baddeleyite-type HfO2, vacant O site (Va_O), global-minimum configuration found for each charge state / HSE06 (remark: the supercell may bias an open shell's anisotropy; not checked against measurements) / thermodynamic transition level ε(+2/+1) relative to the valence band maximum at a hydrostatic volumetric strain of -1.5% 3.613 eV / thermodynamic transition level ε(+2/+1) relative to the valence band maximum at a hydrostatic volumetric strain of +1.5% 3.694 eV / defect level E(+2/+1) − E_v, (001) biaxial strain of -2% 3.677 eV / defect level E(+2/+1) − E_v, (001) biaxial strain of +2% 3.687 eV / (+2/+1) charge transition level above the VBM at -1% strain under uniaxial stress along [100] 3.658 eV / (+2/+1) charge transition level above the VBM at +1% strain under uniaxial stress along [100] 3.640 eV
beta-Si3N4, C at the N position next to O at the N position (C_N–O_N), global-minimum configuration found for each charge state / HSE06 (remark: the pair may not be bound; the supercell may bias an open shell's anisotropy; not checked against measurements) / thermodynamic transition level ε(+1/0) relative to the valence band maximum at a hydrostatic volumetric strain of -1.5% 1.190 eV / thermodynamic transition level ε(+1/0) relative to the valence band maximum at a hydrostatic volumetric strain of +1.5% 1.219 eV / defect level E(+1/0) − E_v, (001) biaxial strain of -2% 1.136 eV / defect level E(+1/0) − E_v, (001) biaxial strain of +2% 1.250 eV / thermodynamic transition level (+1/0) relative to the valence band maximum, uniaxial stress along [100] giving -1% strain, energetically preferred orientation 1.159 eV / thermodynamic transition level (+1/0) relative to the valence band maximum, uniaxial stress along [100] giving +1% strain, energetically preferred orientation 1.191 eV
sinoite (Si2N2O), Ni at the Si position (Ni_Si), global-minimum configuration found for each charge state / HSE06 (remark: the supercell may bias an open shell's anisotropy; not checked against measurements) / thermodynamic transition level ε(-1/-2) relative to the valence band maximum at a hydrostatic volumetric strain of -1.5% 3.429 eV / thermodynamic transition level ε(-1/-2) relative to the valence band maximum at a hydrostatic volumetric strain of +1.5% 3.297 eV / defect level E(-1/-2) − E_v, (001) biaxial strain of -2% 3.531 eV / defect level E(-1/-2) − E_v, (001) biaxial strain of +2% 3.204 eV / (-1/-2) charge transition level above the VBM at -1% strain under uniaxial stress along [100] 3.401 eV / (-1/-2) charge transition level above the VBM at +1% strain under uniaxial stress along [100] 3.313 eV
rock-salt MgO, Na at the Mg position next to a vacant O site (Na_Mg–Va_O), global-minimum configuration found for each charge state / HSE06 (remark: the supercell may bias an open shell's anisotropy; not checked against measurements) / thermodynamic transition level ε(+1/0) relative to the valence band maximum at a hydrostatic volumetric strain of -1.5% 3.107 eV / thermodynamic transition level ε(+1/0) relative to the valence band maximum at a hydrostatic volumetric strain of +1.5% 3.167 eV / defect level (+1/0) above E_v with -2% biaxial strain in the (001) plane, in the energetically preferred orientation 3.039 eV / defect level (+1/0) above E_v with +2% biaxial strain in the (001) plane, in the energetically preferred orientation 3.184 eV / thermodynamic transition level (+1/0) relative to the valence band maximum, uniaxial stress along [110] giving -1% strain, energetically preferred orientation 3.095 eV / thermodynamic transition level (+1/0) relative to the valence band maximum, uniaxial stress along [110] giving +1% strain, energetically preferred orientation 3.112 eV
diamond cubic Si, substitutional Mg dopant (Mg_Si), global-minimum configuration found for each charge state / HSE06 / thermodynamic transition level ε(0/-1) relative to the valence band maximum at a hydrostatic volumetric strain of -1.5% 0.464 eV / thermodynamic transition level ε(0/-1) relative to the valence band maximum at a hydrostatic volumetric strain of +1.5% 0.474 eV / defect level (0/-1) above E_v with -2% biaxial strain in the (001) plane, in the energetically preferred orientation 0.422 eV / defect level (0/-1) above E_v with +2% biaxial strain in the (001) plane, in the energetically preferred orientation 0.345 eV / thermodynamic transition level (0/-1) relative to the valence band maximum, uniaxial stress along [110] giving -1% strain, energetically preferred orientation 0.389 eV / thermodynamic transition level (0/-1) relative to the valence band maximum, uniaxial stress along [110] giving +1% strain, energetically preferred orientation 0.458 eV
HfZrO4 in Pc, C at the O position next to H at an interstitial site (C_O–H_i), ordered alloy, lowest-energy configuration for each charge state / HSE06 (remark: its two charges lie on unlike sites or axes; not checked against measurements) / thermodynamic transition level ε(-1/-3) relative to the valence band maximum at a hydrostatic volumetric strain of -1.5% 4.881 eV / thermodynamic transition level ε(-1/-3) relative to the valence band maximum at a hydrostatic volumetric strain of +1.5% 4.795 eV / defect level E(-1/-3) − E_v, (001) biaxial strain of -2% 4.839 eV / defect level E(-1/-3) − E_v, (001) biaxial strain of +2% 4.788 eV / (-1/-3) charge transition level above the VBM at -1% strain under uniaxial stress along [100] 4.807 eV / (-1/-3) charge transition level above the VBM at +1% strain under uniaxial stress along [100] 4.862 eV
cubic Sc2O3 in Ia-3, vacant O site next to a vacant O site (Va_O–Va_O), global-minimum configuration found for each charge state / HSE06 (remark: the supercell may bias an open shell's anisotropy; not checked against measurements) / thermodynamic transition level ε(0/-1) relative to the valence band maximum at a hydrostatic volumetric strain of -1.5% 5.296 eV / thermodynamic transition level ε(0/-1) relative to the valence band maximum at a hydrostatic volumetric strain of +1.5% 5.244 eV / defect level (0/-1) above E_v with -2% biaxial strain in the (001) plane, in the energetically preferred orientation 5.229 eV / defect level (0/-1) above E_v with +2% biaxial strain in the (001) plane, in the energetically preferred orientation 5.117 eV / thermodynamic transition level (0/-1) relative to the valence band maximum, uniaxial stress along [110] giving -1% strain, energetically preferred orientation 5.252 eV / thermodynamic transition level (0/-1) relative to the valence band maximum, uniaxial stress along [110] giving +1% strain, energetically preferred orientation 5.234 eV
hexagonal La2O3 in P-3m1, vanadium at the La position, global-minimum configuration found for each charge state / HSE06 (remark: the supercell may bias an open shell's anisotropy; not checked against measurements) / thermodynamic transition level ε(+2/+1) relative to the valence band maximum at a hydrostatic volumetric strain of -1.5% 2.424 eV / thermodynamic transition level ε(+2/+1) relative to the valence band maximum at a hydrostatic volumetric strain of +1.5% 2.567 eV / defect level E(+2/+1) − E_v, (001) biaxial strain of -2% 2.444 eV / defect level E(+2/+1) − E_v, (001) biaxial strain of +2% 2.482 eV / thermodynamic transition level (+2/+1) relative to the valence band maximum, uniaxial stress along [100] giving -1% strain, energetically preferred orientation 2.453 eV / thermodynamic transition level (+2/+1) relative to the valence band maximum, uniaxial stress along [100] giving +1% strain, energetically preferred orientation 2.475 eV
corundum (Al2O3), H at an interstitial site (H_i), global-minimum configuration found for each charge state / HSE06 (remark: not checked against measurements) / thermodynamic transition level ε(+1/-1) relative to the valence band maximum at a hydrostatic volumetric strain of -1.5% 5.524 eV / thermodynamic transition level ε(+1/-1) relative to the valence band maximum at a hydrostatic volumetric strain of +1.5% 5.475 eV / defect level E(+1/-1) − E_v, (001) biaxial strain of -2% 5.665 eV / defect level E(+1/-1) − E_v, (001) biaxial strain of +2% 5.134 eV / thermodynamic transition level (+1/-1) relative to the valence band maximum, uniaxial stress along [100] giving -1% strain, energetically preferred orientation 5.537 eV / thermodynamic transition level (+1/-1) relative to the valence band maximum, uniaxial stress along [100] giving +1% strain, energetically preferred orientation 5.449 eV
InGaZnO4 in P2/m, Ga-on-Zn antisite next to Li at the Zn position (Ga_Zn–Li_Zn), ordered cation sublattice, most stable configuration taken separately for each charge state / HSE06 (remark: the supercell may bias an open shell's anisotropy; not checked against measurements) / thermodynamic transition level ε(+1/0) relative to the valence band maximum at a hydrostatic volumetric strain of -1.5% 0.228 eV / thermodynamic transition level ε(+1/0) relative to the valence band maximum at a hydrostatic volumetric strain of +1.5% 0.362 eV / defect level E(+1/0) − E_v, (001) biaxial strain of -2% 0.452 eV / defect level E(+1/0) − E_v, (001) biaxial strain of +2% 0.139 eV / (+1/0) charge transition level above the VBM at -1% strain under uniaxial stress along [100] 0.306 eV / (+1/0) charge transition level above the VBM at +1% strain under uniaxial stress along [100] 0.288 eV
zinc-blende GaAs in F-43m, B at the Ga position next to H at an interstitial site (B_Ga–H_i), global-minimum configuration found for each charge state / HSE06 / thermodynamic transition level ε(0/-1) relative to the valence band maximum at a hydrostatic volumetric strain of -1.5% 0.529 eV / thermodynamic transition level ε(0/-1) relative to the valence band maximum at a hydrostatic volumetric strain of +1.5% 0.613 eV / defect level (0/-1) above E_v with -2% biaxial strain in the (001) plane, in the energetically preferred orientation 0.428 eV / defect level (0/-1) above E_v with +2% biaxial strain in the (001) plane, in the energetically preferred orientation 0.499 eV / thermodynamic transition level (0/-1) relative to the valence band maximum, uniaxial stress along [110] giving -1% strain, energetically preferred orientation 0.505 eV / thermodynamic transition level (0/-1) relative to the valence band maximum, uniaxial stress along [110] giving +1% strain, energetically preferred orientation 0.563 eV
monoclinic ZrO2 in P2_1/c, N at the O position next to a vacant O site (N_O–Va_O), global-minimum configuration found for each charge state / HSE06 (remark: the supercell may bias an open shell's anisotropy; its two charges lie on unlike sites or axes; not checked against measurements) / thermodynamic transition level ε(0/-1) relative to the valence band maximum at a hydrostatic volumetric strain of -1.5% 4.422 eV / thermodynamic transition level ε(0/-1) relative to the valence band maximum at a hydrostatic volumetric strain of +1.5% 4.382 eV / defect level E(0/-1) − E_v, (001) biaxial strain of -2% 4.553 eV / defect level E(0/-1) − E_v, (001) biaxial strain of +2% 4.297 eV / (0/-1) charge transition level above the VBM at -1% strain under uniaxial stress along [100] 4.447 eV / (0/-1) charge transition level above the VBM at +1% strain under uniaxial stress along [100] 4.354 eV
beta-Ga2O3, Mg at the Ga position next to a vacant O site (Mg_Ga–Va_O), global-minimum configuration found for each charge state / HSE06 (remark: its two charges lie on unlike sites or axes; not checked against measurements) / thermodynamic transition level ε(+1/-1) relative to the valence band maximum at a hydrostatic volumetric strain of -1.5% 2.963 eV / thermodynamic transition level ε(+1/-1) relative to the valence band maximum at a hydrostatic volumetric strain of +1.5% 3.087 eV / defect level E(+1/-1) − E_v, (001) biaxial strain of -2% 2.917 eV / defect level E(+1/-1) − E_v, (001) biaxial strain of +2% 3.060 eV / (+1/-1) charge transition level above the VBM at -1% strain under uniaxial stress along [100] 3.056 eV / (+1/-1) charge transition level above the VBM at +1% strain under uniaxial stress along [100] 2.994 eV
diamond (C), substitutional As dopant (As_C), global-minimum configuration found for each charge state / HSE06 / thermodynamic transition level ε(+1/0) relative to the valence band maximum at a hydrostatic volumetric strain of -1.5% 5.199 eV / thermodynamic transition level ε(+1/0) relative to the valence band maximum at a hydrostatic volumetric strain of +1.5% 5.132 eV / defect level (+1/0) above E_v with -2% biaxial strain in the (001) plane, in the energetically preferred orientation 4.957 eV / defect level (+1/0) above E_v with +2% biaxial strain in the (001) plane, in the energetically preferred orientation 4.537 eV / thermodynamic transition level (+1/0) relative to the valence band maximum, uniaxial stress along [110] giving -1% strain, energetically preferred orientation 5.082 eV / thermodynamic transition level (+1/0) relative to the valence band maximum, uniaxial stress along [110] giving +1% strain, energetically preferred orientation 4.944 eV
2H-AlN, Pd at the Al position (Pd_Al), global-minimum configuration found for each charge state / HSE06 (remark: not checked against measurements) / thermodynamic transition level ε(0/-1) relative to the valence band maximum at a hydrostatic volumetric strain of -1.5% 2.545 eV / thermodynamic transition level ε(0/-1) relative to the valence band maximum at a hydrostatic volumetric strain of +1.5% 2.491 eV / defect level E(0/-1) − E_v, (001) biaxial strain of +2% 2.197 eV / thermodynamic transition level (0/-1) relative to the valence band maximum, uniaxial stress along [100] giving -1% strain, energetically preferred orientation 2.549 eV / thermodynamic transition level (0/-1) relative to the valence band maximum, uniaxial stress along [100] giving +1% strain, energetically preferred orientation 2.426 eV
rutile GeO2, vacant O site next to a vacant O site (Va_O–Va_O), global-minimum configuration found for each charge state / HSE06 (remark: the supercell may bias an open shell's anisotropy; a charge isn't stable at this strain; not checked against measurements) / thermodynamic transition level ε(+1/0) relative to the valence band maximum at a hydrostatic volumetric strain of -1.5% 2.954 eV / defect level E(+1/0) − E_v, (001) biaxial strain of -2% 2.806 eV / (+1/0) charge transition level above the VBM at -1% strain under uniaxial stress along [100] 3.002 eV
hafnon (HfSiO4), Bi at the Hf position (Bi_Hf), global-minimum configuration found for each charge state / HSE06 (remark: the supercell may bias an open shell's anisotropy; not checked against measurements) / thermodynamic transition level ε(+1/0) relative to the valence band maximum at a hydrostatic volumetric strain of -1.5% 2.007 eV / thermodynamic transition level ε(+1/0) relative to the valence band maximum at a hydrostatic volumetric strain of +1.5% 1.728 eV / defect level E(+1/0) − E_v, (001) biaxial strain of -2% 2.158 eV / defect level E(+1/0) − E_v, (001) biaxial strain of +2% 1.599 eV / (+1/0) charge transition level above the VBM at -1% strain under uniaxial stress along [100] 1.932 eV / (+1/0) charge transition level above the VBM at +1% strain under uniaxial stress along [100] 1.801 eV
wurtzite GaN in P63mc, Ge on Ga's site next to a vacancy of Ga, in its lowest form at each charge / HSE06 (remark: its two charges lie on unlike sites or axes; not checked against measurements) / thermodynamic transition level ε(0/-1) relative to the valence band maximum at a hydrostatic volumetric strain of -1.5% 1.508 eV / thermodynamic transition level ε(0/-1) relative to the valence band maximum at a hydrostatic volumetric strain of +1.5% 1.513 eV / defect level E(0/-1) − E_v, (001) biaxial strain of -2% 1.479 eV / defect level E(0/-1) − E_v, (001) biaxial strain of +2% 1.410 eV / thermodynamic transition level (0/-1) relative to the valence band maximum, uniaxial stress along [100] giving -1% strain, energetically preferred orientation 1.490 eV / thermodynamic transition level (0/-1) relative to the valence band maximum, uniaxial stress along [100] giving +1% strain, energetically preferred orientation 1.490 eV
zinc-blende BAs, vacant As site next to a vacant B site (Va_As–Va_B), global-minimum configuration found for each charge state / HSE06 (remark: not checked against measurements) / thermodynamic transition level ε(+1/0) relative to the valence band maximum at a hydrostatic volumetric strain of -1.5% 0.008 eV / thermodynamic transition level ε(+1/0) relative to the valence band maximum at a hydrostatic volumetric strain of +1.5% 0.196 eV / defect level (+1/0) above E_v with +2% biaxial strain in the (001) plane, in the energetically preferred orientation 0.082 eV / thermodynamic transition level (+1/0) relative to the valence band maximum, uniaxial stress along [110] giving +1% strain, energetically preferred orientation 0.085 eV
4H-SiC, B at the C position next to O at an interstitial site (B_C–O_i), global-minimum configuration found for each charge state / HSE06 (remark: not checked against measurements) / thermodynamic transition level ε(+1/-1) relative to the valence band maximum at a hydrostatic volumetric strain of -1.5% 1.848 eV / thermodynamic transition level ε(+1/-1) relative to the valence band maximum at a hydrostatic volumetric strain of +1.5% 1.803 eV / defect level E(+1/-1) − E_v, (001) biaxial strain of -2% 1.842 eV / defect level E(+1/-1) − E_v, (001) biaxial strain of +2% 1.657 eV / thermodynamic transition level (+1/-1) relative to the valence band maximum, uniaxial stress along [100] giving -1% strain, energetically preferred orientation 1.737 eV / thermodynamic transition level (+1/-1) relative to the valence band maximum, uniaxial stress along [100] giving +1% strain, energetically preferred orientation 1.756 eV
quartz (SiO2) in P3_221, Al at the Si position (Al_Si), global-minimum configuration found for each charge state / HSE06 (remark: the supercell may bias an open shell's anisotropy; not checked against measurements) / thermodynamic transition level ε(0/-1) relative to the valence band maximum at a hydrostatic volumetric strain of -1.5% 1.313 eV / thermodynamic transition level ε(0/-1) relative to the valence band maximum at a hydrostatic volumetric strain of +1.5% 1.303 eV / defect level E(0/-1) − E_v, (001) biaxial strain of -2% 1.323 eV / defect level E(0/-1) − E_v, (001) biaxial strain of +2% 1.280 eV / thermodynamic transition level (0/-1) relative to the valence band maximum, uniaxial stress along [100] giving -1% strain, energetically preferred orientation 1.306 eV / thermodynamic transition level (0/-1) relative to the valence band maximum, uniaxial stress along [100] giving +1% strain, energetically preferred orientation 1.290 eV
zinc-blende BN, C at the N position next to a vacant B site (C_N–Va_B), global-minimum configuration found for each charge state / HSE06 (remark: not checked against measurements) / thermodynamic transition level ε(0/-1) relative to the valence band maximum at a hydrostatic volumetric strain of -1.5% 2.094 eV / thermodynamic transition level ε(0/-1) relative to the valence band maximum at a hydrostatic volumetric strain of +1.5% 2.084 eV / defect level (0/-1) above E_v with +2% biaxial strain in the (001) plane, in the energetically preferred orientation 1.810 eV / thermodynamic transition level (0/-1) relative to the valence band maximum, uniaxial stress along [110] giving -1% strain, energetically preferred orientation 2.014 eV / thermodynamic transition level (0/-1) relative to the valence band maximum, uniaxial stress along [110] giving +1% strain, energetically preferred orientation 1.982 eV
bixbyite In2O3 in Ia-3, H at an interstitial site next to the O self-interstitial (H_i–O_i), global-minimum configuration found for each charge state / HSE06 (remark: not checked against measurements) / thermodynamic transition level ε(+1/-1) relative to the valence band maximum at a hydrostatic volumetric strain of -1.5% 1.903 eV / thermodynamic transition level ε(+1/-1) relative to the valence band maximum at a hydrostatic volumetric strain of +1.5% 1.895 eV / defect level (+1/-1) above E_v with -2% biaxial strain in the (001) plane, in the energetically preferred orientation 1.929 eV / defect level (+1/-1) above E_v with +2% biaxial strain in the (001) plane, in the energetically preferred orientation 1.916 eV / thermodynamic transition level (+1/-1) relative to the valence band maximum, uniaxial stress along [110] giving -1% strain, energetically preferred orientation 1.889 eV / thermodynamic transition level (+1/-1) relative to the valence band maximum, uniaxial stress along [110] giving +1% strain, energetically preferred orientation 1.891 eV
zinc-blende SiGe, W at an interstitial site (W_i), ordered alloy, lowest-energy configuration for each charge state / HSE06 (remark: not checked against measurements) / thermodynamic transition level ε(+1/0) relative to the valence band maximum at a hydrostatic volumetric strain of -1.5% 0.286 eV / thermodynamic transition level ε(+1/0) relative to the valence band maximum at a hydrostatic volumetric strain of +1.5% 0.324 eV / defect level (+1/0) above E_v with -2% biaxial strain in the (001) plane, in the energetically preferred orientation 0.177 eV / defect level (+1/0) above E_v with +2% biaxial strain in the (001) plane, in the energetically preferred orientation 0.167 eV / thermodynamic transition level (+1/0) relative to the valence band maximum, uniaxial stress along [110] giving -1% strain, energetically preferred orientation 0.228 eV / thermodynamic transition level (+1/0) relative to the valence band maximum, uniaxial stress along [110] giving +1% strain, energetically preferred orientation 0.274 eV